{"formula": "gas-phase ligand exchange Ru(CH3)Cp(CO)2 + AlCl3 → RuCpCl(CO)2 + Al(CH3)Cl2", "xc": "ωB97M-V//ωB97X-D3(BJ)", "remark": "not checked against measurements", "reaction enthalpy at 298 K [kJ/mol]": 34.3, "Gibbs energy of reaction at 100 °C and 1 bar [kJ/mol]": 26.3, "Gibbs energy of reaction at 200 °C and 1 bar [kJ/mol]": 24.6, "Gibbs energy of reaction at 300 °C and 1 bar [kJ/mol]": 23.0, "Gibbs energy of reaction at 400 °C and 1 bar [kJ/mol]": 21.5}